First-principles data

According to PBE, a two-dimensional (2D) nanosheet of 2H-WSSe (3 layers thick) (remark: doubtful: the gap is so narrow that the bands may be inverted) has a CBM effective mass of 0.32 m_0.
According to LDA, a two-dimensional (2D) nanosheet of MgSn5O6 (magnesium tin oxide) (Pm) (2 layers thick) has a CBM effective mass of 0.64 m_0.
At the PBEsol level, Nb2O5 (niobium oxide) (Pbam) shows a CBM effective mass of 0.97 m_0. Measurements on Nb2O5 (α) find an electron mass of 4 m_e (oxygen-deficient, n-type, Seebeck effect).
According to LDA, a two-dimensional (2D) nanosheet of rhombohedral Bi2Se3 (3 layers thick) has a CBM effective mass of 0.09 m_0.
At the PBEsol level, KCu3S2 (potassium copper sulfide) (C2/m) shows a CBM effective mass of 0.23 m_0.
According to PBE, KAgBr2 (P-3m1) has a CBM effective mass of 0.30 m_0.
At the PBE+D3(BJ) level, PbSn3O8 (lead tin oxide) (Cmmm) (remark: doubtful: the gap is so narrow that the bands may be inverted) shows a CBM effective mass of 0.14 m_0.
According to TPSS, Al5Ga3Sb7As (P1) has a CBM effective mass of 0.05 m_0.
At the r2SCAN+D3(BJ) level, Hg3Zn3Se3TeS2 (P31m) shows a CBM effective mass of 0.06 m_0.
At the PBEsol level, ScYP2O8 (I-4m2) shows a CBM effective mass of 3.03 m_0.
According to PBE+D3(BJ), Zn2Mg2SeTe3 (Pm) has a CBM effective mass of 0.12 m_0.
At the PBEsol level, NaLiTa2O6 (sodium lithium tantalum oxide) (R3) shows a CBM effective mass of 2.38 m_0.
At the PBEsol level, GaAl5Sb5As (Pm) shows a CBM effective mass of 0.07 m_0.
At the rSCAN level, a two-dimensional (2D) nanosheet of ScGe2SbSe5 (P3m1) (number of layers: 1) shows a CBM effective mass of 0.30 m_0.
According to PBE, In4AlGa3O12 (R3) has a CBM effective mass of 0.19 m_0.
At the PBEsol level, Zn2MgSrRb4F12 (I4/mmm) shows a CBM effective mass of 0.54 m_0.